First-principles data

Q: What does GGA-PBEsol give for ordered In0.5Al0.5P0.5As0.5 (space group Pmm2, #25)?
A: The longest center-to-vertex distance in the P coordination polyhedron is 2.544 Å.

Task: estimate the rev-vdW-DF2 result for HfSnS3Se (space group Pm, #6).
Answer: ΔEf -1.0 eV atom⁻¹